First-principles data

| crystal | symmetry | system | method | remark | bulk elastic modulus [GPa] |
|---|---|---|---|---|---|
| AlTaHf | P6₃/mmc | lattice parameters set to TiTaAl values | PET-OMAD-S (machine-learned potential) | - | 191 |
| CaTiCl6 | R-3 | - | r2SCAN | - | 21 |
| NbMnPd6 | P4/mmm | at 10 GPa | r2SCAN | - | 235 |
| MnRuFeAl | F-43m | - | MACE-MPA-0 (machine-learned potential) | not the ground state | 181 |